First-principles data

Compound; Symmetry; Theory; R2SCAN gap without the coupling [eV]
KBS4O12Cl4; Cc, no. 9; r2SCAN meta-GGA; 5.40
PdLi2F6; P42/mnm, no. 136; r2SCAN meta-GGA; 2.49
Ca2SiS4; P21; r2SCAN meta-GGA; 3.28